Formula  Symmetry  Case  Functional  Remark  Result
MoV₂Nb₈(100) surface  C2/m  film 7.5 angstroms in thickness  r²SCAN  -  mean distance to the nearest neighbour 2.636 Å; distance between the film's outermost nuclei 6.117 Å; shortest distance between two atoms 2.447 Å
CaRhSb2  P4/nmm  (100) surface, 8.6 Å film  r²SCAN  -  mean distance to the nearest neighbour 2.770 Å; distance between the film's outermost nuclei 7.024 Å; shortest distance between two atoms 2.524 Å
Co₅V(010) surface  Cmmm  film 10.5 angstroms in thickness  GGA-PBEsol  doubtful  mean distance to the nearest neighbour 2.409 Å; distance between the film's outermost nuclei 8.639 Å; shortest distance between two atoms 2.402 Å
Sc₄YN₅(100) surface  I4/m  film 14.4 angstroms in thickness  r²SCAN  -  mean distance to the nearest neighbour 2.171 Å; distance between the film's outermost nuclei 13.54 Å; shortest distance between two atoms 2.000 Å
Pd3Ni3Ge2Si  P-62m  (10-10) surface, 5.4 Å film  r²SCAN  -  mean distance to the nearest neighbour 2.346 Å; distance between the film's outermost nuclei 3.868 Å; shortest distance between two atoms 2.293 Å
Mg2HgS3  Fdd2  (010) surface, 18.2 Å film  HSE  -  mean distance to the nearest neighbour 2.439 Å; distance between the film's outermost nuclei 16.39 Å; shortest distance between two atoms 2.364 Å
Zr2RhAu6  C2/m  (010) surface, 3.8 Å film  r²SCAN  -  mean distance to the nearest neighbour 2.659 Å; distance between the film's outermost nuclei 2.640 Å; shortest distance between two atoms 2.427 Å
vanadium disulfide  Cmce  two-dimensional crystal, thickness of 4 layers  rev-vdW-DF2  -  mean distance to the nearest neighbour 2.348 Å; height between the outermost atoms 20.72 Å; mean spacing of the layers 5.913 Å
Au3Ag7  C2/m  (100) surface, 14.4 Å film  r²SCAN  -  mean distance to the nearest neighbour 2.843 Å; distance between the film's outermost nuclei 12.93 Å; shortest distance between two atoms 2.801 Å
ZrGeO4  P21/c  (010) surface, 9.3 Å film  r²SCAN  -  mean distance to the nearest neighbour 1.866 Å; distance between the film's outermost nuclei 8.962 Å; shortest distance between two atoms 1.795 Å
KNaCdSnS4  I-4  (100) surface, 17.4 Å film  HSE  -  mean distance to the nearest neighbour 2.555 Å; distance between the film's outermost nuclei 16.63 Å; shortest distance between two atoms 2.314 Å
BaSrPdAl  R3m  (11-20) surface, 6.6 Å film  r²SCAN  -  mean distance to the nearest neighbour 2.865 Å; distance between the film's outermost nuclei 4.878 Å; shortest distance between two atoms 2.407 Å
Sc2Al3Ge2  C2/m  (100) surface, 14.4 Å film  r²SCAN  -  mean distance to the nearest neighbour 2.661 Å; distance between the film's outermost nuclei 13.06 Å; shortest distance between two atoms 2.464 Å
Rh₃Ti(101̄1) surface  P6₃/mmc  film 9.5 angstroms in thickness  r²SCAN  -  mean distance to the nearest neighbour 2.597 Å; distance between the film's outermost nuclei 8.836 Å; shortest distance between two atoms 2.574 Å
NbTeSeI₂  C2/m  two-dimensional crystal, thickness of 2 layers  HSE06+D3  -  mean distance to the nearest neighbour 2.692 Å; height between the outermost atoms 12.12 Å; mean spacing of the layers 7.342 Å
Al₂Cu₂Ag(100) surface  P4/mbm  film 10.7 angstroms in thickness  r²SCAN  -  mean distance to the nearest neighbour 2.542 Å; distance between the film's outermost nuclei 9.353 Å; shortest distance between two atoms 2.475 Å
iron platinum(100) surface  C2/m  film 13.0 angstroms in thickness  GGA-PBEsol  -  mean distance to the nearest neighbour 2.576 Å; distance between the film's outermost nuclei 10.86 Å; shortest distance between two atoms 2.550 Å
In₂Sr₂O₅(100) surface  C2/m  film 9.6 angstroms in thickness  HSE  -  mean distance to the nearest neighbour 2.222 Å; distance between the film's outermost nuclei 7.575 Å; shortest distance between two atoms 2.088 Å
Zn₅Ag₄Pd(101) surface  P4/mmm  film 12.1 angstroms in thickness  r²SCAN  -  mean distance to the nearest neighbour 2.642 Å; distance between the film's outermost nuclei 11.38 Å; shortest distance between two atoms 2.495 Å
WNbTe₄  Cm  two-dimensional crystal, thickness of 2 layers  rev-vdW-DF2  -  mean distance to the nearest neighbour 2.745 Å; height between the outermost atoms 10.73 Å; mean spacing of the layers 6.896 Å
Zn₃YCa₂  -  thin film exposing the (110) face, about 8 Å thick, with strontium in place of the outermost calcium  GGA-PBEsol  -  mean distance to the nearest neighbour 3.011 Å; height between the outermost atoms 5.832 Å; distance from a replaced site to the nearest atom of the rest of the film 3.209 Å
Pt2Sn5  -  (10-11) film, about 8 Å thick, with Ga for the outermost Sn  GGA-PBEsol  -  mean distance to the nearest neighbour 2.717 Å; height between the outermost atoms 5.899 Å; distance from a replaced site to the nearest atom of the rest of the film 2.618 Å
Cu₄Au(110) surface  I4/mmm  film 5.8 angstroms in thickness  r²SCAN  -  mean distance to the nearest neighbour 2.479 Å; distance between the film's outermost nuclei 4.167 Å; shortest distance between two atoms 2.423 Å
ZnRuLa(101̄0) surface  P6̄2m  film 6.0 angstroms in thickness  r²SCAN  -  mean distance to the nearest neighbour 2.563 Å; distance between the film's outermost nuclei 5.021 Å; shortest distance between two atoms 2.494 Å